{"compound": "Cu₃Pd₃Fe₂", "space_group": "#71", "method": "r2SCAN with spin–orbit coupling", "orbital moment μ_L of Fe for b-axis magnetisation [μ_B]": 0.042, "Fe orbital moment for magnetization along the c axis [μ_B]": 0.064}
{"compound": "TaCrYO₆", "space_group": "#163", "method": "r2SCAN with spin–orbit coupling", "Cr orbital moment for magnetization along [1 1̄ 0] [μ_B]": -0.036}
{"compound": "D019 WCo3", "space_group": "P63/mmc", "method": "r2SCAN with spin–orbit coupling", "W orbital moment for magnetization along [210] [μ_B]": 0.012, "orbital moment μ_L of W for b-axis magnetisation [μ_B]": 0.002}
{"compound": "Sn₃Mn", "space_group": "#64", "method": "r2SCAN with spin–orbit coupling", "orbital moment μ_L of Mn for b-axis magnetisation [μ_B]": 0.029, "Mn orbital moment for magnetization along the c axis [μ_B]": 0.025}
{"compound": "Fe2Pt3Au", "space_group": "P4/mmm", "method": "r2SCAN with spin–orbit coupling", "Fe orbital moment for magnetization along the c axis [μ_B]": 0.063, "μ_orb of Fe (spins ∥ a) [μ_B]": 0.062, "μ_orb of Au (spins ∥ a) [μ_B]": -0.002}
{"compound": "CrI₂Cl", "space_group": "#12", "method": "r2SCAN with spin–orbit coupling", "I orbital magnetic moment (spin quantization axis along [−0.45 0 1]) [μ_B]": 0.022, "I orbital magnetic moment (spin quantization axis along [1 0 0.65]) [μ_B]": 0.020}
{"compound": "Al₂PtIrNi₂Mn₂", "space_group": "#115", "method": "r2SCAN with spin–orbit coupling", "μ_orb of Pt (spins ∥ a) [μ_B]": 0.036, "μ_orb of Al (spins ∥ a) [μ_B]": -0.004}
{"compound": "MnMoLaSi₂", "space_group": "#119", "method": "r2SCAN with spin–orbit coupling", "La orbital moment for magnetization along the c axis [μ_B]": -0.020, "Mn orbital moment for magnetization along the c axis [μ_B]": 0.022, "μ_orb of La (spins ∥ a) [μ_B]": -0.018, "μ_orb of Mo (spins ∥ a) [μ_B]": -0.008, "μ_orb of Mn (spins ∥ a) [μ_B]": 0.016}
{"compound": "MnZr₆Ge₂", "space_group": "#189", "method": "r2SCAN with spin–orbit coupling", "Mn orbital moment for magnetization along the c axis [μ_B]": -0.006, "μ_orb of Mn (spins ∥ a) [μ_B]": -0.007}
{"compound": "CrCu₄Te₄", "space_group": "#121", "method": "r2SCAN with spin–orbit coupling", "Cr orbital moment for magnetization along the c axis [μ_B]": -0.002, "Te orbital moment for magnetization along the c axis [μ_B]": 0.012, "μ_orb of Cr (spins ∥ a) [μ_B]": -0.004, "μ_orb of Te (spins ∥ a) [μ_B]": 0.013}
{"compound": "Ir₂FeSr₂", "space_group": "#71", "method": "r2SCAN with spin–orbit coupling", "Ir orbital moment for magnetization along the c axis [μ_B]": 0.031, "Fe orbital magnetic moment (spin quantization axis along [1 0.22 0]) [μ_B]": 0.076, "Ir orbital magnetic moment (spin quantization axis along [1 0.22 0]) [μ_B]": 0.074}
{"compound": "InFeCu₂S₄", "space_group": "#121", "method": "r2SCAN with spin–orbit coupling", "Cu orbital magnetic moment (spin quantization axis along [0 1 0.41]) [μ_B]": 0.004, "Fe orbital magnetic moment (spin quantization axis along [0 1 0.41]) [μ_B]": 0.041, "μ_orb of Fe (spins ∥ a) [μ_B]": 0.040}
{"compound": "HfNiRhPd", "space_group": "Pmmm", "method": "r2SCAN with spin–orbit coupling", "μ_orb of Rh (spins ∥ a) [μ_B]": 0.018, "μ_orb of Pd (spins ∥ a) [μ_B]": 0.009, "Hf orbital moment for magnetization along the c axis [μ_B]": -0.005, "Ni orbital moment for magnetization along the c axis [μ_B]": 0.041}
{"compound": "Ir₉FeCr₂", "space_group": "#123", "method": "r2SCAN with spin–orbit coupling", "μ_orb of Fe (spins ∥ a) [μ_B]": 0.089}
{"compound": "CoFeP", "space_group": "#62", "method": "r2SCAN with spin–orbit coupling", "Fe orbital moment for magnetization along the c axis [μ_B]": 0.042, "orbital moment μ_L of Fe for b-axis magnetisation [μ_B]": 0.039}
{"compound": "PdNi₂MnN", "space_group": "#123", "method": "r2SCAN with spin–orbit coupling", "Mn orbital moment for magnetization along the c axis [μ_B]": 0.011, "Pd orbital moment for magnetization along the c axis [μ_B]": 0.028, "μ_orb of Mn (spins ∥ a) [μ_B]": 0.006}